Calculations on Ti12Al6C5N in P-31m with DFT (LDA) yield a computed energy band gap of 0.00 eV.